As measured, SbNbO4 (Pna21) has a band gap of 3.12 eV (powder).
Task: estimate the hybrid DFT (HSE06) result for SbNbO4 (space group Cmc21).
Answer: calculated Eg 3.32 eV

Q: What does r2SCAN+rVV10 give for triclinic WSn₂S₄Se₂ (space group P1) (P1-ordered) (remark: doubtful: the gap is so narrow that the bands may be crossed or inverted)?
A: The calculated Eg is 0.13 eV.

Task: estimate the DFT-PBEsol result for tetragonal La₂MnIr₃As₄ (space group P4̄m2).
Answer: calculated Eg 0.00 eV

Q: What does rSCAN give for rhombohedral Pb₃CdSe₂Te₂ (space group R3̄m) ((112̄0) biaxial strain, ε = +0.75%)?
A: The calculated Eg is 0.77 eV.

When unstrained V3Au (A15, Pm-3n) is measured, the band gap is 0 eV (a metal, no gap).
Task: estimate the hybrid DFT (HSE06) result for A15 V₃Au (ε_[001] = -1%, uniaxial).
Answer: calculated Eg 0.00 eV

Task: estimate the hybrid DFT (HSE06) result for rhombohedral Cd₃HgZn₄Se₈ (space group R3m) (under 4.5 GPa).
Answer: calculated Eg 1.26 eV

Q: What does DFT-PBEsol give for tetragonal Sr₃Tl (space group P4/mmm)?
A: The calculated Eg is 0.00 eV.

Q: What does hybrid DFT (HSE06) give for VSn3S5Se3 (space group Cm)?
A: The calculated Eg is 0.63 eV.